AlNa2Te4Ti (space group P-3m1, #164) (1/1 superlattice) was studied in MACE-MPA-0 (machine-learned potential), where its C44 equals 12.03 GPa, its ν (Hill average) equals 0.279, its aggregate compressional wave velocity VP equals 3.215 km s⁻¹, its transverse elastic wave velocity in the polycrystal equals 1.782 km s⁻¹ and its elastic Debye temperature θD equals 196.3 K. Within PET-OMat-S (machine-learned potential), ordered LaYMgAl0.5Ga0.5 (space group P4mm, #99) (1/1 superlattice) is found to have a C44 of 40.03 GPa, a ν (Hill average) of 0.276, an aggregate compressional wave velocity VP of 3.958 km s⁻¹, a transverse elastic wave velocity in the polycrystal of 2.203 km s⁻¹ and an elastic Debye temperature θD of 243.0 K. Co4MgZr (space group F-43m, #216) was studied in rVV10, where its C44 equals 72.17 GPa, its maximum spin magnetic moment on a single atom equals 0.986 μ_B, its E_MAE (easy axis > 0) equals 0.000 meV per atom, its magneto-crystalline anisotropy energy (MAE) per volume (positive values favour an easy axis) equals 0.000 MJ/m³, its orbital moment m_orb of the most strongly magnetic element equals 0.072 μ_B and its ν (Hill average) equals 0.319. LiPSr (space group P-6m2, #187) was studied in r²SCAN, where its C44 equals 20.92 GPa, its ν (Hill average) equals 0.213, its aggregate compressional wave velocity VP equals 5.351 km s⁻¹, its transverse elastic wave velocity in the polycrystal equals 3.230 km s⁻¹ and its elastic Debye temperature θD equals 376.6 K. ordered Hf0.5Ti0.5In0.5Al0.5 (space group P4mm, #99) was studied in PET-OMat-S (machine-learned potential), where its C44 equals 74.05 GPa, its ν (Hill average) equals 0.270, its aggregate compressional wave velocity VP equals 4.614 km s⁻¹, its transverse elastic wave velocity in the polycrystal equals 2.590 km s⁻¹ and its elastic Debye temperature θD equals 321.5 K. bismuth selenoiodide (BiSeI) (space group P63mc, #186) was studied in rev-vdW-DF2, where its C44 equals 8.94 GPa and its ν (Hill average) equals 0.272. Sr2SbBr (space group R-3m) was studied in PET-OMat-S (machine-learned potential), where its C44 equals 9.80 GPa, its ν (Hill average) equals 0.272, its aggregate compressional wave velocity VP equals 2.931 km s⁻¹, its transverse elastic wave velocity in the polycrystal equals 1.641 km s⁻¹ and its elastic Debye temperature θD equals 161.9 K. ordered GaP0.5As0.25Sb0.25 (space group I-4, #82) was studied in SevenNet-0 (machine-learned potential), where its C44 equals 30.56 GPa, its highest zone-center phonon frequency of the computed cell equals 320.6 1/cm, its ν (Hill average) equals 0.315, its empirically estimated Vickers hardness equals 3.919 GPa, its aggregate compressional wave velocity VP equals 4.484 km s⁻¹ and its transverse elastic wave velocity in the polycrystal equals 2.329 km s⁻¹. Ag2AuPt (space group R3m, #160) was studied in EAM (force field), where its C44 equals 28.67 GPa, its ν (Hill average) equals 0.378, its aggregate compressional wave velocity VP equals 3.402 km s⁻¹, its transverse elastic wave velocity in the polycrystal equals 1.508 km s⁻¹ and its elastic Debye temperature θD equals 199.9 K. NaPoSe2 (space group I41/amd, #141) was studied in PET-MAD-S 1.6 (machine-learned potential), where its C44 equals 12.30 GPa, its ν (Hill average) equals 0.285, its aggregate compressional wave velocity VP equals 3.384 km s⁻¹, its transverse elastic wave velocity in the polycrystal equals 1.855 km s⁻¹ and its elastic Debye temperature θD equals 205.1 K. Ta2TiW (space group P4/mmm, #123) was studied in EAM (force field), where its C44 equals 103.6 GPa, its highest zone-center phonon frequency of the computed cell equals 242.1 1/cm, its ν (Hill average) equals 0.323, its aggregate compressional wave velocity VP equals 4.453 km s⁻¹, its transverse elastic wave velocity in the polycrystal equals 2.276 km s⁻¹ and its elastic Debye temperature θD equals 293.9 K. LaAuIn3 (space group I4mm) was studied in PET-OMAD-S (machine-learned potential), where its C44 equals 14.10 GPa, its ν (Hill average) equals 0.380, its aggregate compressional wave velocity VP equals 3.046 km s⁻¹, its transverse elastic wave velocity in the polycrystal equals 1.341 km s⁻¹ and its elastic Debye temperature θD equals 154.2 K. Within PET-OMat-S (machine-learned potential), BiCdInSe (space group R3m, #160) is found to have a C44 of 12.85 GPa, a highest zone-center phonon frequency of the computed cell of 169.2 1/cm, a ν (Hill average) of 0.311, an aggregate compressional wave velocity VP of 2.969 km s⁻¹, a transverse elastic wave velocity in the polycrystal of 1.555 km s⁻¹ and an elastic Debye temperature θD of 157.9 K. Within PET-OMat-S (machine-learned potential), Mn2Fe4SiGe (space group P4/mmm) (1 + 1 superlattice) is found to have a C44 of 109.9 GPa, a ν (Hill average) of 0.317, an aggregate compressional wave velocity VP of 5.808 km s⁻¹, a transverse elastic wave velocity in the polycrystal of 3.006 km s⁻¹ and an elastic Debye temperature θD of 438.9 K. Al2Ni2Ti (space group R3m, #160) was studied in EAM (force field), where its C44 equals 31.53 GPa, its highest zone-center phonon frequency of the computed cell equals 285.6 1/cm, its ν (Hill average) equals 0.325, its aggregate compressional wave velocity VP equals 5.242 km s⁻¹, its transverse elastic wave velocity in the polycrystal equals 2.670 km s⁻¹ and its elastic Debye temperature θD equals 362.9 K. Within MACE-MPA-0 (machine-learned potential), VCrPt2 (space group P4/mmm) (1 + 1 superlattice) is found to have a C44 of 145.0 GPa, a ν (Hill average) of 0.244, an aggregate compressional wave velocity VP of 4.918 km s⁻¹, a transverse elastic wave velocity in the polycrystal of 2.861 km s⁻¹ and an elastic Debye temperature θD of 389.7 K. ordered Cs0.5Na0.5ZnAs (space group P4mm, #99) was studied in PET-OMat-S (machine-learned potential), where its C44 equals 6.80 GPa, its highest zone-center phonon frequency of the computed cell equals 208.5 1/cm, its ν (Hill average) equals 0.281, its aggregate compressional wave velocity VP equals 2.976 km s⁻¹, its transverse elastic wave velocity in the polycrystal equals 1.642 km s⁻¹ and its elastic Debye temperature θD equals 181.1 K. Within PET-OMat-S (machine-learned potential), NaRhSe2 (space group R-3m, #166) is found to have a C44 of 19.27 GPa, a ν (Hill average) of 0.292, an aggregate compressional wave velocity VP of 3.940 km s⁻¹, a transverse elastic wave velocity in the polycrystal of 2.135 km s⁻¹ and an elastic Debye temperature θD of 257.4 K. Co3Pt (space group I4/mmm) was studied in EAM (force field), where its C44 equals 89.54 GPa, its ν (Hill average) equals 0.373, its aggregate compressional wave velocity VP equals 4.536 km s⁻¹, its transverse elastic wave velocity in the polycrystal equals 2.041 km s⁻¹ and its elastic Debye temperature θD equals 300.4 K. wurtzite GaP (space group P63mc) was studied in r²SCAN, where its C44 equals 47.58 GPa, its ν (Hill average) equals 0.231, its empirically estimated Vickers hardness equals 8.778 GPa, its aggregate compressional wave velocity VP equals 6.340 km s⁻¹, its transverse elastic wave velocity in the polycrystal equals 3.750 km s⁻¹ and its elastic Debye temperature θD equals 453.9 K. Measurements on GaP (F-43m) find a Poisson's ratio of 0.31 (single crystal), a longitudinal speed of sound of 6.32 km/s (298 K) and a transverse speed of sound of 3.75 km/s. Measurements on GaP (sphalerite, F-43m) find a Debye temperature of 446 K. Measurements on GaP (zincblende, F-43m) find a Knoop hardness of 945 kgf/mm². In2TeSe (space group R3m) was studied in PET-OMat-S (machine-learned potential), where its C44 equals 13.94 GPa, its highest zone-center phonon frequency of the computed cell equals 139.7 1/cm, its ν (Hill average) equals 0.328, its aggregate compressional wave velocity VP equals 2.939 km s⁻¹, its transverse elastic wave velocity in the polycrystal equals 1.488 km s⁻¹ and its elastic Debye temperature θD equals 160.9 K. CoNiSi3V (space group R3m, #160) was studied in SevenNet-l3i5 (machine-learned potential), where its C44 equals 41.41 GPa, its highest zone-center phonon frequency of the computed cell equals 378.3 1/cm, its ν (Hill average) equals 0.419, its aggregate compressional wave velocity VP equals 6.923 km s⁻¹, its transverse elastic wave velocity in the polycrystal equals 2.584 km s⁻¹ and its elastic Debye temperature θD equals 367.5 K. Within PET-OMat-S (machine-learned potential), AuPt2Sr4Zn (space group P-6m2, #187) is found to have a C44 of 8.31 GPa, a highest zone-center phonon frequency of the computed cell of 156.3 1/cm, a ν (Hill average) of 0.322, an aggregate compressional wave velocity VP of 2.570 km s⁻¹, a transverse elastic wave velocity in the polycrystal of 1.318 km s⁻¹ and an elastic Debye temperature θD of 134.4 K. Within HSE, wurtzite ZnO (space group P63mc) is found to have a C44 of 42.86 GPa, a ν (Hill average) of 0.354, an aggregate compressional wave velocity VP of 6.052 km s⁻¹, a transverse elastic wave velocity in the polycrystal of 2.879 km s⁻¹ and an elastic Debye temperature θD of 421.8 K. In experiments on it, the C44 is 42.3 GPa (single crystal), the Poisson's ratio is 0.34, the longitudinal speed of sound is 6.33 km/s, the transverse speed of sound is 2945 m/s (wurtzite) and the Debye temperature is 416 K.